Simulation summary

Within scalar-relativistic r2SCAN, an isolated Ca⁰–V⁰ atom pair (minimum-energy electronic state among those found) is found to have an energy gap between the two lowest electronic configurations found at 1.2 Å of 0.55 eV, an energy gap between the two lowest electronic configurations found at 1.3 Å of 0.38 eV, an energy gap between the two lowest electronic configurations found at 1.4 Å of 0.09 eV, an energy gap between the two lowest electronic configurations found at 1.5 Å of 0.21 eV, an energy gap between the two lowest electronic configurations found at 1.6 Å of 0.47 eV and an energy gap between the two lowest electronic configurations found at 1.8 Å of 0.75 eV.
Within CCSD(T)//PBE0-D3(BJ), the gas-phase reaction InMe2(OiPr) → InMe2(OH) + propene (remark: not checked against measurements) is found to have a ΔH_298K for the reaction of 56.9 kJ/mol.
Within harmonic transition-state theory on optB88-vdW//rev-vdW-DF2, O atom transfer from adsorbed OSiO to the Si-terminated (112) surface of tetragonal WSi2, leaving SiO* (remark: the same calculation in rev-vdW-DF2 missed its lab check on barriers; the surface itself rearranges) is found to have a log10 of the rate constant of the forward reaction in s⁻¹ at 200 °C of 5.3, a log10 of the rate constant of the forward reaction in s⁻¹ at 300 °C of 6.6, a log10 of the rate constant of the forward reaction in s⁻¹ at 400 °C of 7.6 and a log10 of the reverse rate coefficient in s⁻¹ per surface site at 300 °C, for unit coverages of the reacting species of 11.9.
An In atom (bonded to 6 O; 3.37 Å from the defect) at interstitial H (charge +1; as a hydroxyl; nearest metals Ga at 2.4 Å, Ga at 2.7 Å, In at 2.7 Å, Zn at 2.8 Å and Ga at 2.9 Å) in a-InGaZnO (In:Ga:Zn = 2:3:1) was studied in HSE06 on r2SCAN geometries (remark: such values missed their lab check, which had only other elements; a learned potential made the glass), where its ¹¹⁵In quadrupole coupling C_Q (eQV_zz/h) equals 114 MHz.
the F-43m InP host with carbon incorporated at 3.12% of the phosphorus lattice positions (6.1×10²⁰ cm⁻³) (ordered doping with neutral centers, lattice parameters constrained to undoped r2SCAN+rVV10 values, excluding spin-orbit coupling) was studied in r2SCAN meta-GGA (remark: not checked against measurements), where its doping-induced valence band edge shift (aligned at the host cores) equals 0.045 eV, its spectral weight retained by the valence band edge equals 99 %, its C share of the VB edge equals 2.7 %, its conduction-band shift ΔEc relative to the undoped crystal, aligned at the host cores equals -0.065 eV, its retained spectral weight at the conduction band minimum (CBM) equals 96 % and its C-projected weight of the conduction-band edge equals 2.5 %.
Within RPBE on rescaled r2SCAN geometries, a suspended (110)-oriented film, 0.63 nm in thickness, of AlRu in #221 (3-atomic-layer slab, ordered O adsorption on the top side at a coverage of 7.9 × 10¹⁴ atoms/cm²) (remark: functionals differ widely on its moments) is found to have an electronic density of states D(EF) per atom of the conducting material of 1.10 states/(eV atom).
Within HSE06 hybrid DFT, an interstitial Ru atom in 4H-CSi in #186 (minimum-energy configuration at every charge state) (remark: not checked against measurements) is found to have a transition level (+/-) above Ev of 2.22 eV, a ∂(ε(+1/-1) − E_VBM)/∂P of 16 meV/GPa and a rate of change with pressure of EC − ET for the (+1/-1) level of -14 meV/GPa.
Within transition-state theory on ωB97M(2)//PBE0-D3(BJ), the gas-phase reaction HfCl3(NHiPr) → HfHCl3 + HN=CMe2 (remark: not checked against measurements; the saddle lies below the separated products) is found to have a decadic logarithm of k∞ in s⁻¹ at a temperature of 200 °C of -5.0, a decadic logarithm of k∞ in s⁻¹ at a temperature of 300 °C of -1.2 and a decadic logarithm of k∞ in s⁻¹ at a temperature of 400 °C of 1.0.
V_O + S near the interface of a-Al2O3 on a-InGaZnO4 (within non-crystalline InGaZnO4, 6.4 Å from interface no. 1) was studied in HSE06 hybrid DFT (remark: one site in one model; shallow levels aren't counted; its depth differs with its charge), where its preferred charge state for a Fermi level at the valence band top of amorphous InGaZnO4 equals 3 e and its stable charge state at the CBM of amorphous InGaZnO4 equals 0.00 e.
Within r2SCAN meta-GGA, brittle cleavage parallel to the (001) crystallographic plane of AlTi in #123 (L10-ordered, one face Ti-terminated and the other Al-terminated, cut across a 2.03 Å interplanar gap) (remark: r2SCAN probably overstates the clean faces' magnetism) is found to have a traction at a rigid opening displacement of 1.4 Å of 19.8 GPa, a traction at a rigid opening displacement of 1.9 Å of 13.4 GPa, a traction at a rigid opening displacement of 2.6 Å of 5.72 GPa and a traction at a rigid opening displacement of 3.6 Å of 1.11 GPa.
Within B3LYP-D4/C-PCM, the second transition state in the aqueous cleavage of the Ge-Ge bond of Ge(GeH3)2F-GeH3 (a cluster model of germanium) by HF2⁻ (3 further explicit waters, etchant at 1 mol/L, associative path; at this point: Ge-F forms, Ge-Ge breaks and H transfer) is found to have a distance between the central Ge and the leaving Ge of 3.537 Å, a magnitude of the unstable-mode frequency of 32 cm-1, a forming Ge–F bond distance of 2.938 Å and an angle of the bond being formed to the leaving-group bond of 95 degrees.
the third transition state in the aqueous cleavage of the V-O bond of VO(OH)2-OVO(OH)2 (a cluster model of V2O5) by HF with H3O⁺ (3 further explicit waters, etchant at 1 mol/L, its parts already together, a path on which the metal first binds the new group; at this point: V-O breaks) was studied in ωB97M-V/SMD//B3LYP-D4, where its central V atomic charge (IAO) equals 1.48 e and its IAO charge on the leaving O equals -0.70 e.
one H2 molecule on free-standing graphene with a 21.8° tilt boundary of pentagons and heptagons (in its physisorption well) was studied in r2SCAN+rVV10, where its centre-of-mass distance to the sheet's mid-plane equals 2.96 Å, its lateral COM distance from the defect centre equals 0.05 Å, its acute angle between the molecule's axis and the sheet's normal equals 84 degrees, its molecular Bader charge equals 0.00 e, its nearest H–C distance (H in the molecule, C in the sheet) equals 3.12 Å and its H-H bond length in the molecule equals 0.744 Å.
Within DD-PBE0 on HSE06 geometries, a complex of interstitial O and substitutional Hf on the In site in GaInO4Zn in #10 (Ga and Zn ordered in rows, charge 0, spin 1/2, on the In site with 6 O at a mean 2.19 Å, about Cs symmetry, nucleus: O with 1 Zn at 1.98 Å and 3 In at 2.09 to 2.21 Å, 2.51 Å from the atom with the most spin, mean of 2 alike) (remark: this charge is never the stable one) is found to have a Fermi contact hyperfine coupling a_iso of ¹⁷O of -13.8 MHz, a ¹⁷O dipolar hyperfine coupling T (A∥ = a_iso + 2T) of -5.01 MHz, a CQ(¹⁷O) of 1.36 MHz and an integrated spin magnetization in the atom's Voronoi volume of 0.028 electrons.
a single Ru adatom on Cu(111) with In in a quarter of its top layer was studied in r2SCAN+rVV10 (remark: functionals disagree on its spin; the added element's arrangement is assumed), where its energy change on swapping places with a surface atom equals -0.841 eV.
Within r2SCAN meta-GGA, an In atom (bonded to 6 O; to 5 O without the defect; 2.49 Å from the defect) at interstitial H (charge -1; as a hydroxyl; nearest metals In at 2.2 Å, In at 2.4 Å, In at 2.5 Å, In at 3.0 Å and In at 3.4 Å) in amorphous In2O3 (remark: not checked against measurements; a learned potential made the glass; it may ionize in a larger cell; metals trap two of the electrons, and in HSE06 such forms are almost never as stable as charge +1; without the cell's charged background, about 0.2 eV higher per unit of positive charge; with the core hole its sign may differ) is found to have an In 1s XPS binding energy shift (initial-state approximation) referenced to the mean of all In sites in the defect-free film of -0.28 eV and an initial-state contribution to the In 1s binding energy shift, referenced to the same atom with no defect present of -0.27 eV.
Within GGA-PBEsol, H at the (10-11)[1-210] symmetric tilt grain boundary of hcp Ru (one segregated atom for every 0.66 nm² of boundary) (remark: the same calculation in r2SCAN missed its lab check) is found to have a solute trapping energy at the most stable trap site relative to an interstitial site in bulk Ru, negative if trapped of -0.07 eV.
Within transition-state theory on r2SCAN+rVV10, the reaction Si-H* + SiH4 → Si-SiH3* + H2 on H/Si(110) (1 H on each first-layer Si) (in-plane cell area 1.25 nm², pressure of the gas 10 Pa) (remark: not checked against measurements) is found to have a log10 of the pre-exponential of the product desorption step in s⁻¹ at 250 °C of 11.4 and a log10(k_des/s⁻¹) of the gaseous product at 250 °C of 11.9.
Within HSE06 ΔSCF on r2SCAN+rVV10 geometries, a surface O atom (bonded to H and 2 Al, and to Zr of the adsorbate; donating an H bond to O; 0.1 Å above the adsorbate-free surface's top heavy atom; one of 2 alike) beside the adsorbed product of the step O-H* + Zr(NMe2)4 → O-Zr(NMe2)3* + HNMe2 on hydroxylated α-Al2O3(0001) surface with 15.3 bridging OH groups per nm² (surface coverage 0.73 nm⁻²) (remark: its lab check passed, but had no case like this; the product may have lower forms) is found to have an O 1s binding energy (referenced to the vacuum level of the adsorbate-free surface, calibrated to one measured line) of 535.72 eV and a binding energy offset of the oxygen 1s photoemission peak from the substrate's own peak of 1.56 eV.
a single W adatom on W(110) at −3% biaxial strain was studied in GGA-PBEsol (remark: not checked against measurements), where its lowest hopping diffusion barrier equals 0.924 eV.
Within PBEsol on r2SCAN geometries, an Mo atom inserted into amorphous Ga2O3 (εF = Eg/2, referenced to the VBM) (remark: not checked against measurements; a learned potential made the glass; a higher charge may be more stable) is found to have a preferred charge state of 4 e.
Within r2SCAN+rVV10, layered hexagonal phase of GaN with a boron cation fraction of 4.17%, constrained to stay flat (in-plane lattice fixed to that of wurtzite (0001) at +1% biaxial strain, one Ga46B2N48 special quasirandom structure) is found to have a Q_Bader(Ga), mean of 1.70 e, a Q_Bader(B), mean of 2.28 e and a Q_Bader(N), mean of -1.72 e.
The etch step *Ga + *OH + HF(g) → *Ga-F + H2O(g) (HF turning OH into H2O) on GaN(10-10), with one OH on each top Ga and one H on each top N (0.99 nm² cell) was studied in transition-state theory on HSE06-D3(BJ)//r2SCAN+rVV10 (remark: not checked against measurements; the products lie above the transition state), where its log10 of the reaction rate per free site in s⁻¹ from the gas phase at 1 Torr and 600 °C equals 4.6, its log₁₀[k(25 °C)/s⁻¹] for reaction from the adsorbed complex equals 7.9, its log₁₀[k(250 °C)/s⁻¹] for reaction from the adsorbed complex equals 9.7 and its log₁₀[k(600 °C)/s⁻¹] for reaction from the adsorbed complex equals 10.7.
Within r2SCAN+rVV10, the reaction Si-C + HF → Si-F + H-C of one molecule with one Si-C bond in organosilicate glass (SiCOH) with CH2 as a quarter of its bridges (modelled as Si32C16O48H32) (at one 1.86 Å bond picked for a low transition state, with the attacked Si bonded to 2 O and 2 C, and the leaving C to 2 H and 2 Si at angles of 105°, 106° and 126° to the bond, in the product) (remark: the glass is a bond-switching model) is found to have a partial charge of the attacked silicon from Bader analysis of 3.16 e, a Bader effective charge of the departing C atom of -0.73 e, a net atomic charge of the molecule's F from Bader analysis of -0.86 e and a net atomic charge of the transferred H from Bader analysis of 0.05 e.